First-principles data

r2SCAN meta-GGA predicts that an O atom (bonded to 1 In and 2 Ga; 3.93 Å from the defect) at interstitial H (charge +1; as a hydroxyl; nearest metals Ga at 2.4 Å, Ga at 2.5 Å, In at 2.7 Å, Ga at 2.8 Å and Ga at 3.0 Å) in indium gallium oxide (amorphous, 1 In per 5 Ga) (remark: such values missed their lab check; a learned potential made the glass) has a quadrupole coupling C_Q of ¹⁷O of 4.00 MHz and a field-gradient asymmetry η of 0.86.

HSE06 on r2SCAN geometries gives GaAs (gallium arsenide) (space group F4̄3m, #216) (biaxial tension, εxx = εyy, σzz = 0, z ⊥ (110)) (remark: not checked against measurements) an ideal biaxial strength (estimated at r2SCAN's peak strain) of 12.9 GPa.

r2SCAN+rVV10 predicts that one chromium atom on an unsupported hexagonal BN monolayer with a 21.8° tilt boundary of five- and seven-membered rings, with B-B bonds (remark: this method missed its lab check) has a binding energy (at its deepest site, against the free atom, positive if bound) of 0.66 eV, an energy relative to the free atom (at the transition state for passing through) of 2.30 eV, an energy relative to bulk Cr (at its deepest site) of 3.09 eV, an energy relative to bulk Cr (at the transition state for passing through) of 6.05 eV, an energy relative to an adatom on the pristine sheet (at its deepest site) of -0.40 eV and an energy relative to an adatom on the pristine sheet (at the transition state for passing through) of 2.56 eV.

DFT (PBEsol) predicts that layered hexagonal (held flat) Al0.75Sc0.25N with Zn on 4.17% of the cation sites and O on 4.17% of the anion sites (stress-free, one quasi-random Al34Sc12Zn2N46O2 cell) (remark: not checked against measurements) has an energy relative to the wurtzite phase of 93.5 meV per formula unit.

rev-vdW-DF2 gives dicobalt hexacarbonyl tert-butylacetylene adsorbed on Ir(111), with a quarter layer of O in fcc hollows (2×2) (coverage 0.98 per nm², intact) (remark: not checked against measurements; at best metastable, as a reacted form is lower in r2SCAN+rVV10) an adsorption energy (negative if bound) of -1.06 eV.

ωB97M-V/SMD//B3LYP-D4 gives the Si-O bond-breaking reaction between H2O and Si(CH₃)₃-OCH₂CH₃ in liquid water (direct pathway with no adduct intermediate, in pure water, 3 extra water molecules treated explicitly) (remark: this method missed its lab check) a Gibbs energy of the reactant complex relative to the separated reactants (25 °C) of 18.8 kJ/mol, a Gibbs energy of the transition state relative to the separated reactants (Si-O forms, Si-O breaks and 4 H transfers, 25 °C) of 144.8 kJ/mol and a Gibbs energy of the product complex relative to the separated reactants (25 °C) of 14.2 kJ/mol.

DFT (PBEsol) predicts that the band of the O-H stretch of OH bonded to two Zr (6 modes per cell) on hydroxylated monoclinic ZrO2(-111), with 4.5 bridging OH per nm² (1.3 nm² cell) (remark: not checked against measurements) has an infrared intensity (per cell, field normal to the surface) of 33 km/mol.

r2SCAN meta-GGA gives an O atom (bonded to 3 In and 1 Zn; 3.92 Å from the defect) at an O vacancy holding one H (charge -1; as H on metal; the missing O was bonded to 4 In; nearest metals In at 1.9 Å, In at 2.1 Å, In at 2.3 Å, In at 2.6 Å and Zn at 3.1 Å) in indium zinc oxide (amorphous, 1 In per 1 Zn) (remark: such values missed their lab check; a learned potential made the glass; it may ionize in a larger cell; metals trap two of the electrons, and in HSE06 such forms are almost never as stable as charge +1) a quadrupole coupling C_Q of ¹⁷O of -2.14 MHz and a field-gradient asymmetry η of 0.76.

HSE06 on r2SCAN+rVV10 geometries predicts that polar orthorhombic (Pca21) Hf0.5Zr0.5O2 with Ga on 6.25% of the cation sites and compensating vacancies on 1.56% of the O sites (clamped to the polar phase's (001) plane at -3% biaxial strain, in its own lowest orientation, one quasi-random Hf15Zr15Ga2O63 cell) (remark: not checked against measurements) has a calculated band gap (counting any defect levels) of 5.13 eV.

HSE06-D3(BJ)//r2SCAN+rVV10 gives the reaction O-H* + Mo(NtBu)2(NMe2)2 → O-Mo(NtBu)2(NMe2)* + HNMe2 (Mo(NtBu)2(NMe2)2 = bis(tert-butylimido)bis(dimethylamido)molybdenum) on amorphous TiO₂ surface with an OH density of 4.1 nm⁻² (1.46 nm² periodic slab model) (remark: r2SCAN+rVV10 missed its lab check on barriers; a lower path may exist; one patch of a glass that a learned potential made) an activation barrier (from the adsorbed state) of 0.21 eV and a transition-state energy (relative to the separated reactants) of -1.61 eV.

rev-vdW-DF2 predicts that an adatom of Se on free-standing monolayer 1T-PtSe2 (remark: depends on the cell's size; not checked against measurements) has a formation energy when neutral (from solid Se) of 0.64 eV, a formation energy when neutral (Pt-rich) of 1.08 eV and a formation energy when neutral (Se-rich) of 0.64 eV.

PBEsol on r2SCAN+rVV10 geometries gives RP Ca₃Hf₂O₇ ((001) film at 0% biaxial strain, space group Cmc21, the ideal Ruddlesden-Popper cell's axes a ≤ b) (remark: not checked against measurements) a mean Born effective charge of O along a of -2.60 e, a mean Born effective charge of O along b of -2.60 e and a mean Born effective charge of O along c of -2.52 e.